First-principles data

Calculations on the point defect Siᵢ in BaSrO₂ (space group R3̄m, No. 166) with r2SCAN meta-GGA yield a ΔV on adding one Si atom of 21.0 Å3 and a difference in total cell magnetic moment (with minus without one interstitial Si atom) of 0.00 μ_B.